Simulation summary

| Crystal | Symmetry | System | Method | Remark | Result |
|---|---|---|---|---|---|
| tetragonal Tl2CdSnSe4 | I-42m | - | r2SCAN+rVV10 | - | energy of formation -0.56 eV per atom |
| orthorhombic KCu2F5 | Cmmm | - | r²SCAN | - | largest atomic moment 0.72 μB; magnetisation 0.00 T; lead of parallel spins over the best other order -82 meV per magnetic atom |
| cubic Li2TbTl | Fm-3m | temperature: 300 | r²SCAN | - | Seebeck coefficient without doping at 300 K on which both models of scattering agree 0 μV/K |
| PbB2O3F2 | P31m | - | r²SCAN | - | shear modulus 58 GPa; Young's modulus 139 GPa |
| K2HfF6 | C2/c | - | r²SCAN | - | static permittivity 7.7 |
| tetragonal Na3CuOTe | I4mm | - | r²SCAN | without LO-TO splitting | top optical phonon 622 cm⁻¹ |
| orthorhombic RbAuO2 | Pmmm | temperature: 300 | Boltzmann equation in PET-MAD, on a structure that the potential relaxed and DFT didn't | - | share of the lattice thermal conductivity that is tunnelling between modes at 300 K by the Boltzmann equation in a learned potential 1 %; share of the heat-carrying phonons' scattering that is by four-phonon collisions at 300 K by the Boltzmann equation in a learned potential 17 %; free path beyond which half of the heat is carried at 300 K by the Boltzmann equation in a learned potential 17.7 nm |
| tetragonal CaPt2Ge2 | P4/nmm | - | GGA-PBEsol | - | net moment 0.00 μB per atom |
| tetragonal LiI3 | P42/m | - | r2SCAN+D4 | - | volume 43.4 Å³ per atom |
| trigonal Mg2In2S5 | P-3m1 | - | optB86b-vdW | - | energy of formation -1.01 eV per atom |
| tetragonal CeRu2P2 | I4/mmm | - | r²SCAN | the magnetic order is undecided | largest atomic moment 0.71 μB; magnetisation 0.09 T; size of the spin polarisation at Fermi level 30 %; lead of parallel spins over the best other order 2 meV per magnetic atom |
| NpTc3C | Pm-3m | - | r2SCAN, from the optical spectrum | - | plasma energy of the free electrons 5.36 eV |
| orthorhombic CsRuPt3P2 | Amm2 | - | r2SCAN, from the Fermi surface | - | mean plasma frequency 2.20 eV |
| Hg4ZrCl6 | P-31m | - | r2SCAN+rVV10 | - | energy of formation -1.15 eV per atom |
| NaHSO4·H2O | Cc | - | HSE | - | calculated band gap 7.46 eV |
| monoclinic RaThTe4 | P21 | - | r2SCAN+rVV10 | - | calculated band gap 0.51 eV |
| rhombohedral BaPtC3 | R-3m | - | r²SCAN | - | volume 16.3 Å³ per atom |
| zinc blende BeSe | F-43m | - | HSE06, on the structure from r2SCAN, of the electrons alone, at long wavelengths | - | birefringence in HSE06 0.000; refractive index in HSE06 2.359 |
| RbK2TbCl6 | R3 | - | r²SCAN | without LO-TO splitting | top optical phonon 272 cm⁻¹ |
| rhombohedral NaGeBr3 | R3c | - | DD-r2SCANH with spin-orbit coupling | - | calculated band gap 4.05 eV |
| In2Pb | P6/mmm | - | r²SCAN | - | volume 28.2 Å³ per atom |
| Ba2TiGeO6 | Fm-3m | - | HSE | - | calculated least direct gap 4.14 eV |
| NbSb | P-6m2 | - | r²SCAN | - | energy of formation -0.23 eV per atom |
| CuGa3As2Se2 | P-4m2 | - | HSE | - | net moment 0.00 μB per atom |